{"formula": "2H-AlN", "case": "B-vacancy pair (B_{Al}–v_{N}), charge +2, Cs symmetry, local vibrational mode: the highest of 2", "xc": "HSE06 at r²SCAN's lattice", "harmonic frequency ω [1/cm]": 988}
{"formula": "initially bare Al(100), after adsorbing 0.8 Br per nm²", "case": "1.27 nm² cell", "xc": "r²SCAN+rVV10", "broken back-bond count per simulation cell": 0}
{"formula": "bare Pd(111) surface", "case": "S atom (bonded to H and C, and to 2 Pd of the surface) of intact adsorbed EtSH, surface coverage 0.95 nm⁻²", "xc": "PBEsol ΔSCF on r²SCAN+rVV10 geometries", "remark": "its lab check passed, but had no case like this", "S 2p3/2 core-level binding energy relative to E_F (calibrated against one experimental peak) [eV]": 163.64}
{"formula": "HfC", "sg": "Fm-3m, no. 225", "case": "Ru dissolved, element-rich limits at μ_i = μ_i(pure element) or where a vacancy formation energy reaches zero, other compounds neglected", "xc": "RPBE on r²SCAN geometries", "remark": "not checked against measurements", "equilibrium E_a for interstitial diffusion from the ground-state site, Hf-rich [eV]": 5.93, "equilibrium E_a for interstitial diffusion from the ground-state site, C-rich [eV]": 7.05}